When the indium (101)/zirconium carbide (110) interface is calculated with r2SCAN+rVV10, the interface separation energy is 2.38 J/m2, the W_adh (upper limit 2 × metal surface energy) is 1.03 J/m2 and the contact angle (CA) is 0 degrees.

We ran r2SCAN+rVV10 on nickel arsenide (10-10) on a trigonal germanium dioxide (10-11) substrate (remark: this method failed a lab check: work of separation) and found that its work of separation per unit area is 0.55 J/m2.

We ran r2SCAN+rVV10 on Pbcn Mo2C(010) on P21/c La2Si2O7(001) (remark: this method failed a lab check: work of separation) and found that its work of separation per unit area is 1.51 J/m2.

We ran r2SCAN+rVV10 on tantalum arsenide (001) on a cubic cadmium sulfide (110) substrate (remark: this method failed a lab check: work of separation) and found that its work of separation per unit area is 0.41 J/m2.

When pentaniobium trisilicide (100) on an indium oxide (100) substrate is calculated with r2SCAN+rVV10 (remark: this method failed a lab check: work of separation), the work of separation per unit area is 2.73 J/m2.

When I41md NbAs(001) on Fm-3m SrS(100) is calculated with r2SCAN+rVV10 (remark: this method failed a lab check: work of separation), the work of separation per unit area is 0.44 J/m2.

We ran r2SCAN+rVV10 on I41md NbP(001) on P4/mmm SrNb4O6(001) (remark: the work of separation and contact potential missed their lab checks) and found that its work of separation per unit area is 0.97 J/m2, its minimum distance across the interface d_min is 2.72 Å and its contact potential is 1.61 eV.

When gadolinium titanate (100) on a strontium oxide (100) substrate is calculated with r2SCAN+rVV10, the work of separation per unit area is 1.09 J/m2 and the interface dipole (ID) is 1.79 eV.

We ran r2SCAN+rVV10 on niobium phosphide (001) on an AlGaAs2 (100) [zincblende (110)] substrate (remark: this method failed a lab check: work of separation) and found that its work of separation per unit area is 1.24 J/m2.

We ran r2SCAN+rVV10 on copper tantalum telluride (110) on a zinc chromite (110) substrate and found that its work of separation per unit area is 0.98 J/m2 and its interface dipole (ID) is 0.65 eV.

We ran r2SCAN+rVV10 on CuRhO2 (10-14) on a potassium peroxide (010) substrate and found that its work of separation per unit area is 0.60 J/m2 and its interface dipole (ID) is 3.32 eV.

We ran r2SCAN+rVV10 on P3221 SiO2(10-10) on F-43m SiC(110) and found that its work of separation per unit area is 2.60 J/m2.

We ran r2SCAN+rVV10 on hexagonal carbon (0001) on a tantalum phosphide (001) substrate (remark: the work of separation and contact potential missed their lab checks) and found that its work of separation per unit area is 0.42 J/m2, its minimum distance across the interface d_min is 3.36 Å and its contact potential is -0.23 eV.

When P42/nmc ZrO2(001) on Fd-3m MgAl2O4(100) is calculated with r2SCAN+rVV10, the work of separation per unit area is 2.14 J/m2 and the interface dipole (ID) is 0.80 eV.

We ran r2SCAN+rVV10 on niobium arsenide (001) on a SrMg2N2 (10-11) substrate (remark: this method failed a lab check: work of separation) and found that its work of separation per unit area is 0.72 J/m2.

We ran r2SCAN+rVV10 on AlGaN2 (010) [wurtzite (10-10)] on a silicon carbide (111)B (F-43m) substrate and found that its work of separation per unit area is 2.85 J/m2, its minimum distance across the interface d_min is 1.68 Å and its interface dipole (ID) is 0.58 eV.

We ran r2SCAN+rVV10 on bismuth iridate (110) on a ThRh3 (110) substrate (remark: the work of separation and contact potential missed their lab checks) and found that its work of separation per unit area is 3.47 J/m2 and its contact potential is 0.79 eV.

We ran r2SCAN+rVV10 on I41md TaAs(001) on Cmce Bi2TeO6(010) (remark: this method failed a lab check: work of separation) and found that its work of separation per unit area is 1.96 J/m2.

When Cm B4C(010) on Ibam SiSe2(100) is calculated with r2SCAN+rVV10, the work of separation per unit area is 0.69 J/m2 and the interface dipole (ID) is 0.59 eV.

When I-42d ZnSnAs2(101) on Imma Zn2SnO4(001) [spinel (100)] is calculated with r2SCAN+rVV10, the work of separation per unit area is 0.87 J/m2 and the interface dipole (ID) is 1.27 eV.

We ran r2SCAN+rVV10 on silver aluminum sulfide (101) on a magnesium silicon arsenide (101) substrate, lattice match 2 and found that its work of separation per unit interface area is 0.99 J/m2 and its interfacial dipole step Δ_dip is 0.79 eV.

We ran r2SCAN+rVV10 on bismuth trifluoride (101) on a palladium(II) selenide (110) substrate and found that its work of separation per unit area is 0.17 J/m2 and its interface dipole (ID) is 0.39 eV.

When I41md NbAs(001) on Pm-3m MgAg(100) is calculated with r2SCAN+rVV10 (remark: the work of separation and contact potential missed their lab checks), the work of separation per unit area is 1.27 J/m2 and the contact potential is 0.24 eV.

We ran r2SCAN+rVV10 on ScPd3 (110) on a niobium phosphide (001) substrate (remark: the work of separation and contact potential missed their lab checks) and found that its work of separation per unit area is 2.77 J/m2 and its contact potential is -0.07 eV.

When P-43m Cu3VS4(100) on Immm Rb2PtS2(001) is calculated with r2SCAN+rVV10, the work of separation per unit area is 0.90 J/m2 and the interface dipole (ID) is 3.37 eV.

When hafnium triselenide (001) on a BaAu2P4 (001) substrate is calculated with r2SCAN+rVV10, the work of separation per unit area is 0.71 J/m2, the minimum distance across the interface d_min is 3.29 Å and the interface dipole (ID) is 2.63 eV.

When I-42d MgGeP2(001) on Fd-3m Ge(100) is calculated with r2SCAN+rVV10, the work of separation per unit interface area is 1.36 J/m2 and the interfacial dipole step Δ_dip is 0.06 eV.

We ran r2SCAN+rVV10 on niobium arsenide (001) on a CuBSe2 (110) substrate (remark: this method failed a lab check: work of separation) and found that its work of separation per unit area is 0.53 J/m2.

We ran r2SCAN+rVV10 on Pa-3 PdSb2(111) on Fm-3m Mg2Sn(111) (remark: this method failed a lab check: work of separation) and found that its work of separation per unit area is 1.17 J/m2.

When lanthanum niobate (110) on a trigonal silica (01-11) substrate is calculated with r2SCAN+rVV10, the work of separation per unit area is 1.40 J/m2 and the interface dipole (ID) is -1.96 eV.

When P63/mmc Zn(0001) on P63/mmc CuS(0001) is calculated with r2SCAN+rVV10, the work of separation per unit area is 1.05 J/m2, the minimum distance across the interface d_min is 2.43 Å and the contact potential is -1.40 eV.

When germanium (100) on a magnesium silicon arsenide (001) substrate, lattice match 2 is calculated with r2SCAN+rVV10, the work of separation per unit interface area is 1.25 J/m2 and the interfacial dipole step Δ_dip is 0.57 eV.